DFT results

Within DFT-PBEsol, randomly placed Ta atoms on Ti sites in TiN (titanium nitride) [Fm3̄m, cubic] (12.0 defects per 100 lattice sites, i.e. 24% of the Ti sublattice) is found to have a shortest Ta–Ta distance of 2.98 angstrom, a d_min(Ta–Ti) of 2.94 angstrom, a d_min(Ta–N) of 2.10 angstrom, a shortest Ti–Ti distance of 2.90 angstrom, a d_min(Ti–N) of 2.06 angstrom and a shortest N–N distance of 2.94 angstrom.